Computed values

Task: estimate the BEEF-vdW on rescaled rev-vdW-DF2 geometries result for Ga substituting for one Co atom at a depth of 4.1 Å in Al/Co-terminated CoAl(110) (remark: the same calculation in rev-vdW-DF2 missed its lab check on pure metals).
Answer: substitution energy (Ga taken from gaseous GaH3 minus 3/2 H2, Co returned to ferromagnetic solid Co) 0.75 eV

Task: estimate the rev-vdW-DF2 result for the Cu_Ni defect 3.8 Å beneath the Si-terminated (111) surface of NiSi2 (remark: this method missed its lab check on pure metals).
Answer: substitution energy (Cu taken from solid Cu, Ni returned to ferromagnetic solid Ni) 1.83 eV

Task: estimate the RPBE on rescaled rev-vdW-DF2 geometries result for a substitutional Sb atom in the topmost atomic layer of the stepped Ru(10-15) surface (remark: the same calculation in rev-vdW-DF2 missed its lab check on pure metals).
Answer: substitution energy (Sb taken from gaseous SbH3 minus 3/2 H2, Ru returned to solid Ru) -3.44 eV and segregation energy (from the like site 3.9 Å deep, negative if this site is favored) -3.28 eV

Task: estimate the BEEF-vdW on rescaled rev-vdW-DF2 geometries result for Ni in place of one Rh atom 4.3 Å below the Al/Rh-terminated RhAl(110) surface (remark: the same calculation in rev-vdW-DF2 missed its lab check on pure metals).
Answer: substitution energy (Ni taken from ferromagnetic solid Ni, Rh returned to solid Rh) 1.10 eV

Q: What does BEEF-vdW on rescaled rev-vdW-DF2 geometries give for Co(0001) (FM state) with Ge on one Co site 4.0 Å deep (remark: the same calculation in rev-vdW-DF2 missed its lab check on pure metals)?
A: The substitution energy (Ge taken from solid Ge, Co returned to ferromagnetic solid Co) is -0.15 eV.

Task: estimate the RPBE on rescaled rev-vdW-DF2 geometries result for W_Ir in the outermost atomic layer of Ir(111) (remark: the same calculation in rev-vdW-DF2 missed its lab check on pure metals).
Answer: substitution energy (W taken from solid W, Ir returned to solid Ir) -0.71 eV and segregation energy (from the like site 4.4 Å deep, negative if this site is favored) 0.54 eV

Q: What does RPBE on rescaled rev-vdW-DF2 geometries give for F in place of one Mo atom 4.6 Å below the Si-terminated hexagonal MoSi2(10-11) surface (F relaxes off the site) (remark: the same calculation in rev-vdW-DF2 missed its lab check on pure metals)?
A: The substitution energy (F taken from gaseous HF minus ½ H2, Mo returned to solid Mo) is 4.03 eV.

Q: What does rev-vdW-DF2 give for Sn_Nb in the outermost atomic layer of Nb(110) (remark: this method missed its lab check on pure metals)?
A: The substitution energy (Sn taken from solid α-Sn, Nb returned to solid Nb) is -1.63 eV and the segregation energy (from the like site 4.6 Å deep, negative if this site is favored) is -0.94 eV.

Task: estimate the rev-vdW-DF2 result for Cl occupying a single Si vacancy 1.4 Å below the MnP-type RhSi(011) surface with Si termination (axes b < a < c) (remark: this method missed its lab check on pure metals; metastable, as the impurity lies over 1 eV lower away from the site).
Answer: substitution energy (Cl taken from gaseous HCl minus ½ H2, Si returned to solid Si) 3.01 eV and segregation energy (from the like site 4.2 Å deep, negative if this site is favored) -0.33 eV

Q: What does r2SCAN+rVV10 on rescaled rev-vdW-DF2 geometries give for P in place of one Al atom 2.9 Å below the Al-terminated NiAl(100) surface (remark: the same calculation in rev-vdW-DF2 missed its lab check on pure metals; the clean slab may be magnetic)?
A: The substitution energy (P taken from gaseous PH3 minus 3/2 H2, Al returned to solid Al) is 1.27 eV.

Task: estimate the RPBE on rescaled rev-vdW-DF2 geometries result for Mg-doped Rh(110) (one substitutional dopant, site 4.0 Å below the surface) (remark: the same calculation in rev-vdW-DF2 missed its lab check on pure metals).
Answer: substitution energy (Mg taken from solid Mg, Rh returned to solid Rh) -0.87 eV and segregation energy (from the like site 5.2 Å deep, negative if this site is favored) -0.06 eV

Task: estimate the r2SCAN+rVV10 on rescaled rev-vdW-DF2 geometries result for Mn-doped Cu(111) (one substitutional dopant, site 2.1 Å below the surface) (remark: the same calculation in rev-vdW-DF2 missed its lab check on pure metals).
Answer: substitution energy (Mn taken from a free Mn atom, Cu returned to solid Cu) -3.35 eV and segregation energy (from the like site 4.1 Å deep, negative if this site is favored) 0.01 eV